Simulation summary

Q: What does LAK on r2SCAN geometries give for a Ga atom (bonded to 4 O at 1.78 to 1.92 Å) in InGaZnO4 (amorphous, low density, 4.75 g/cm³) (defect-free, quenched sample 5) (remark: such values missed their lab check; a learned potential made the glass)?
A: The ⁷¹Ga quadrupole coupling C_Q (eQV_zz/h) is -21.6 MHz.